Computed values

With PBEsol ΔSCF on r2SCAN geometries, we obtain for Cl on Se's site next to N on Se's site in 2H-WSe2 [P63/mmc] (2H polytype, at the measured lattice, charge 0, atom: W with 1 N at 2.00 Å, 4 Se at 2.52 to 2.54 Å and 1 Cl at 2.54 Å, 2.0 Å from the defect) (remark: such values missed their lab check, which had only other elements) a ΔE_B(W 4f) relative to the perfect crystal of 0.34 eV.
With PBEsol ΔSCF on r2SCAN geometries, we obtain for a W atom (bonded to 4 O at 1.95 to 2.09 Å and 3 W at 2.67 to 3.29 Å; bonded to the added O; in the electrode's outer plane that the polarization points away from) at interstitial O (in the electrode's outer plane that the polarization points away from) in a stack of orthorhombic Hf0.5Zr0.5O2 capacitor with W(001) electrodes and 6.0 excess oxygen atoms per nm² (remark: atoms' shifts narrowly missed their lab check; one small model of the interface; the stack has a lower, rebuilt form) a W 4f core-level shift relative to the same atom in the defect-free structure of 0.73 eV, a W 4f initial-state shift referenced to the same atom without the defect of 0.73 eV and a final-state relaxation contribution to the W 4f BE shift vs. the same atom with no defect of 0.00 eV.
Calculations on a W atom (bonded to 2 O at 2.04 to 2.21 Å, 1 N at 2.14 Å and 6 W at 2.69 to 3.25 Å; bonded to the added N; in the electrode's outer plane) at N on O's site (1.7 Å into the monoclinic HfO2(010) from the electrode's outer plane) in a stack of W(110)–monoclinic HfO2(010)–W(110) junction with O added at an areal density of 5.6 nm⁻² with r2SCAN ΔSCF (remark: atoms' shifts narrowly missed their lab check; one small model of the interface) yield a W 4f core-level shift relative to the same atom in the defect-free structure of 0.07 eV.
With r2SCAN ΔSCF, we obtain for the point defect W_i in 4H-silicon carbide (4H polytype, charge +2, atom: W with 6 C at 2.09 to 2.42 Å and 6 Si at 2.24 to 2.66 Å, part of the defect) (remark: such values missed their lab check, which had only other elements) a W 4f XPS chemical shift vs. interstitial W (q = 0) of 2.24 eV, a W 4f initial-state CLS vs. W_i (q = 0) of 2.23 eV and a final-state relaxation contribution to the W 4f BE shift (reference: W interstitial at charge 0) of 0.01 eV.
With r2SCAN ΔSCF on HSE06+D3(BJ) geometries, we obtain for a W atom (bonded to 6 Se at 2.52 Å; 3.2 Å into the monolayer WSe2 from the interface) in a stack of h-BN on monolayer WSe2 (remark: atoms' shifts narrowly missed their lab check; one small model of the interface) a core-level W 4f binding-energy shift (relative to the mean line inside the monolayer WSe2) of 0.00 eV.
With r2SCAN ΔSCF, we obtain for V_W–C_S in 2H-tungsten disulfide [P63/mmc] (2H polytype, at the measured lattice, charge 0, atom: W with 5 S at 2.26 to 2.39 Å, 2.5 Å from the defect) (remark: such values missed their lab check, which had only other elements) a ΔE_B(W 4f) relative to the perfect crystal of -0.42 eV, an initial-state contribution to the W 4f core-level shift relative to the perfect crystal of -0.32 eV and a ΔE_B(W 4f) due to final-state effects (vs. the pristine host) of -0.10 eV.
With HSE06 ΔSCF on r2SCAN geometries, we obtain for O_i–W_In in IGZO [P2/m] (Ga and Zn ordered in rows, charge +3, on the In site with 6 O at 2.17 to 2.23 Å and the O site with 1 Ga at 1.94 Å and 3 In at 2.21 to 2.23 Å, atom: W with 7 O at 1.88 to 2.24 Å, part of the defect) (remark: such values missed their lab check, which had only other elements) a W 4f core-level binding energy shift relative to substitutional W on the Ga site in charge state +3 of -0.29 eV.
Calculations on the point defect W_i in m-hafnium oxide (charge +2, atom: W with 7 O at 2.05 to 2.32 Å and 3 Hf at 2.55 to 2.83 Å, part of the defect) with HSE06 ΔSCF on r2SCAN geometries (remark: such values missed their lab check, which had only other elements) yield a W 4f core-level binding energy shift relative to substitutional W on the Hf site in charge state +2 of -4.87 eV.
Calculations on V_In–W_In in bixbyite indium oxide (charge 0, on the In site with 6 O at 2.18 Å and the In site with 6 O at 2.13 to 2.23 Å, atom: W with 6 O at 1.81 to 2.15 Å, part of the defect) with HSE06 ΔSCF on r2SCAN geometries (remark: such values missed their lab check, which had only other elements) yield a W 4f core-level binding energy shift relative to substitutional W on the In site in charge state +3 of -1.14 eV.
With PBEsol ΔSCF on r2SCAN geometries, we obtain for a W atom (bonded to 13 W at 2.71 to 3.23 Å and 1 Al at 2.73 Å; bonded to the added Al; 2.2 Å into the electrode from the electrode's outer plane) at Al on W's site (in the electrode's outer plane) in a stack of W(110)/a-Al2O3/W(110) MIM structure with 6.2 added oxygen atoms per nm² (remark: atoms' shifts narrowly missed their lab check; one small model of the interface; the stack has a lower, rebuilt form; includes a wider rearrangement of the stack) a W 4f core-level shift relative to the same atom in the defect-free structure of -0.16 eV, a W 4f initial-state shift referenced to the same atom without the defect of -0.13 eV and a final-state relaxation contribution to the W 4f BE shift vs. the same atom with no defect of -0.03 eV.